Computed values

At the HSEsol level, monoclinic ordered Mg₀.₂₅Zn₀.₇₅Te₀.₉₃₇₅Se₀.₀₆₂₅ [Cm, no. 8] shows a formation enthalpy of -0.69 eV/atom.
According to r²SCAN, rhombohedral Cr₂Ba₃O₈ [R3̄m, no. 166] has a B0 of 79 GPa.
According to r²SCAN, the (100) surface of tetragonal V₅Si₄ [P4₁2₁2, no. 92] has an electron work function of 4.41 eV.
According to HSE06, CdInAsS [R3m] has a theoretical bandgap energy of 0.92 eV.
According to a fit to the RPA's screening (on r²SCAN's bands), MgCd3Te4 [Amm2] has an inverse screening length μ of 1.12 Å⁻¹.
According to r²SCAN, an oxygen interstitial (Oᵢ) in monoclinic Hf₇As₄ [C2/m, no. 12] has an E_bind (single O interstitial) of 4.55 eV, a ΔV on adding one O atom of 8.9 Å³ and a ΔM_tot of the cell on adding one O atom of -3.57 μB.
At the r²SCAN level, the (110) surface of orthorhombic Ni₂LiO₄ [Imma, no. 74] shows an ionization potential of 6.07 eV.
At the r²SCAN+U level, the (001) surface of orthorhombic NiMgSiO₄ [Imma, no. 74] (remark: may be polar) shows a surface energy σ of 2.40 J/m^2.